C-substituted BP (F-43m, B-site dopant fraction 6.25%, dopant concentration 2.7×10²¹ cm⁻³), periodic array of neutral dopants, at the undoped r2SCAN lattice, no spin-orbit coupling by LAK on r2SCAN geometries (remark: not checked against measurements) -> electron–dopant scattering potential (rms matrix element × cell volume) for states 1.39 Å⁻¹ apart and 0.10 eV from the band edge 65 eV Å³
the reaction HCOOH* → COOH* + H* on Mo(110) precovered with 5.3 I per nm², 1.12 nm² cell by rev-vdW-DF2 (remark: not checked against measurements) -> reaction energy E<sub>rxn</sub>, non-interacting separate adsorbates -0.56 eV
unsupported (100) film of bct (P42/mnm) AlN, 6 cation layers thick, indexed on a 5.3 × 5.3 × 3.1 Å cell, 2×1 cell, with 2 HF taken up on each face per 33 Å² cell by r2SCAN+rVV10 (remark: not checked against measurements) -> effective coordination number in cation layer 1 from the surface, averaged over both faces 3.9, effective coordination number in cation layer 2 from the surface, averaged over both faces 4.0, effective coordination number in cation layer 3 from the surface, averaged over both faces 4.0
the gas-phase dissociative ionization e⁻ + NbCl4(NHtBu) → NbCl3(NHtBu) + Cl⁺ + 2 e⁻ by ωB97M-V//ωB97X-D3(BJ) (remark: not checked against measurements) -> thermochemical onset at 0 K 15.81 eV
Cu2O in Pn-3m, N on O's site, net spin 2 μB at charge +1 and 1 μB at charge 0 by HSE06 hybrid DFT -> mass-weighted lattice relaxation ΔQ between the +1 and 0 charge states 2.40 amu^½ Å, maximum displacement of any atom between the q = +1 and q = 0 geometries 0.09 Å
uncovered (111) face of copper, N atom (in a molecule with no bond to the surface; bonded to 3 C) of intact adsorbed NEt3, coverage 1.14 per nm² by r2SCAN on r2SCAN+rVV10 geometries -> initial-state Bader charge of N (no core hole) -1.14 e
Sr- and Mo-codoped o-ZrO<sub>2</sub> (Pca2₁), Sr at 6.25% and Mo at 6.25% of the cation sublattice, stress-free, one quasi-random Zr28Sr2Mo2O64 cell, uniform polarization reversal through the tetragonal structure by r2SCAN+rVV10 (remark: not checked against measurements) -> energy of the polarization-reversed state with respect to the starting state, for a fixed dopant arrangement -11.7 meV per formula unit, P<sub>s</sub> = ΔP/2 along the c axis 49.4 μC/cm2
clean GaN(10-10) surface, surface N atom (bonded to 3 Ga, and to Si of the adsorbate; 0.2 Å above the adsorbate-free surface's top heavy atom) beside intact adsorbed Si2Cl6, coverage 1.01 per nm² by r2SCAN on r2SCAN+rVV10 geometries (remark: partly dissociated, with a bond stretched by over 18%; at best metastable, as a reacted form is lower) -> initial-state Bader charge of N (no core hole) -1.83 e, final-state Bader charge of N, including the core-hole charge -1.49 e